Computed values

crystal & case & method & remark & log10 of the reaction probability per collision (250 °C) \\
\hline
bare TiN(100) slab & reaction Ru(EtCp)(NC4H4) → C11H12NRu* + H* (by C-H scission, on the surface's metal atoms; Ru(EtCp)(NC4H4) = (ethylcyclopentadienyl)(pyrrolyl)ruthenium) at a full inhibitor layer of acetylacetone (enol) (bound by Hacac → C5H7O2* + ½ H2; 3.4 per nm²), supercell area 1.78 nm², p_gas = 10 Pa & transition-state theory on optB88-vdW//r2SCAN+rVV10 & not checked against measurements; from a constrained structure, not a true saddle; with estimated vibrations & -45.9 \\